Computed values

Crystal	Symmetry	System	Method	Remark	Result
L12 Ir₃Ti	Pm3̄m, no. 221	-	r²SCAN	-	bulk modulus 321 GPa
Sn₃Ni₂Cu₄Sb₃	R32, no. 155	ε_biax = +3% in the (112̄0) plane	GGA-PBEsol	-	lowest q = 0 optical phonon frequency ν_opt (minus sign if imaginary) 73.83 cm⁻¹
ScYSb₂	R3̄m, no. 166	-	PET-OMAD-S (machine-learned potential)	-	bulk modulus 65 GPa
In2BNP2	Cm	-	PET-MAD-S 1.6 (machine-learned potential)	-	atomic volume 17.0 Å³/atom
HgCa₂O₃	R3̄m, no. 166	-	r2SCAN0	-	calculated min. direct gap 4.966 eV
InRu₃Ti₄	P4/mmm, no. 123	-	LDA	doubtful: it includes the strain energy of another functional's geometry	heat of formation -0.51 eV per atom
Cd2HgBe2Se5	R3m	on the lattice of Cd2HgBe2S5	HSE	-	⟨dNN⟩ 2.291 Å; average distance from the Se site to its first coordination shell 2.347 Å
Al₃InP₂As₂	Amm2, no. 38	-	MS0	-	heat of formation -0.59 eV per atom
MgPb₂SSe₂	Imm2, no. 44	+1.5% [100] uniaxial strain, lateral dimensions fixed	HSE	-	calculated min. direct gap 1.706 eV
Al7PSb6	I-4m2	-	LDA	-	calculated bandgap 0.77 eV
Pb3HgSe3Te	R3m	-	SCAN+rVV10	doubtful: it includes the strain energy of another functional's geometry	heat of formation -0.36 eV per atom
Tl₂LaAcSe₂S₂	P2/m, no. 10	-	LAK	doubtful: it includes the strain energy of another functional's geometry	mixing energy relative to AcLaTl₂Se₄ and AcLaTl₂S₄ in the P2/m structure 4.188 meV per atom
AgKSe	Cmcm, no. 63	-	PET-OMat-S (machine-learned potential)	-	lowest q = 0 optical phonon frequency ν_opt (minus sign if imaginary) 40.47 cm⁻¹
PbB2O3F2	P31m	-	rVV10	-	C44 39.36 GPa; ν_VRH 0.206
HRhS₂	Pmn2₁, no. 31	ε_biax = -2% in the (010) plane	rVV10	-	calculated bandgap 0.33 eV
SnGeSi₄	Imm2, no. 44	-	GFN1-xTB (tight binding)	-	Debye temperature ΘD from the average sound velocity 359.8 K
BeZn3Te4	P-4m2	-	r²SCAN	-	a 4.237 Å; length of lattice vector c 12.05 Å; volumetric mass density 5.492 g/cm3; ⟨dNN⟩ 2.583 Å
Be₂PN₃	Cmc2₁, no. 36	+1.5% [001] uniaxial strain, lateral dimensions fixed	HISS	-	calculated min. direct gap 7.234 eV
Li4BaP2	R-3m	-	SevenNet-0+D3(BJ) (machine-learned potential)	-	C44 10.20 GPa; ν_VRH 0.273; polycrystalline P-wave velocity 4.631 km/s; speed of sound (shear waves, polycrystal) 2.588 km/s; Debye temperature ΘD from the average sound velocity 324.9 K
SnNbY	P4/nmm, no. 129	-	HSE	-	calculated bandgap 0.00 eV
KCsSeF₆	P312, no. 149	-	PET-MAD-S 1.6+D3(BJ) (machine-learned potential)	without LO-TO splitting	maximum zone-center phonon frequency (no LO-TO splitting) 489 cm⁻¹
Ba2CuAu	P63/mmc	+1.5% uniaxial strain along [1-100]	GGA-PBEsol	-	average DOS within approximately ±0.2 eV of the Fermi level 0.664 states/eV per atom; strain-induced change in total energy 0.945 meV per atom; uniaxial stress (+ tensile, − compressive) 0.545 GPa
Pd₃Mg₂Sb	P3̄m1, no. 164	-	HSE12	-	average DOS within approximately ±0.2 eV of the Fermi level 0.270 states/eV per atom
CsPH₂	Imm2, no. 44	-	RPA@r2SCAN	-	heat of formation -0.36 eV per atom